Simulation summary

With SCAN, we obtain for orthorhombic Ni6Pd3PtFe2 (space group Pmm2, #25) a DOS near EF (about ±0.4 eV) of 0.799 states/eV per atom, a spin polarisation near the Fermi level of -62.52 % and a largest local spin magnetic moment μ_spin of 3.323 μ_B.
With GGA-PBE, we obtain for tetragonal lead hafnium oxide (space group P4mm, #99) an energy difference ΔE with respect to the Pm-3m phase of -22.19 meV per atom.
With PW91, we obtain for orthorhombic PdPtSi2 (space group Pmn21, #31) ((100) in-plane biaxial strain of +2.4%) a calculated band gap of 0.00 eV.
Calculations on tetragonal Ru2MoZrN2 (space group P4mm, #99) with LDA yield a volume per atom of 12.2 A^3/atom.
Calculations on monoclinic ZnMn2CdSe4 (space group Pm, #6) with MACE-MPA-0 (machine-learned potential) (remark: not the ground state; without LO-TO splitting) yield a highest optical phonon frequency at Γ of 196 1/cm.
With GW (G0W0@PBE), we obtain for trigonal AlBN2 (space group P3m1, #156) (uniaxial strain ∥ [0001]: +2.4%) a calculated smallest direct gap of 6.124 eV.
Calculations on Sr2SnZrO6 (space group I4/m) with MACE-MPA-0 (machine-learned potential) yield a minimum optical phonon frequency ω_min at the Γ point (imaginary modes negative) of -80.52 1/cm.
Calculations on cubic disilver sulfide (space group Pn-3m, #224) with PET-MAD-S 1.6 (machine-learned potential) yield a formation energy per atom of -0.08 eV per atom. In the lab, Ag2S (rhombic, P21/c) shows a formation enthalpy of -0.111 eV/atom (298 K).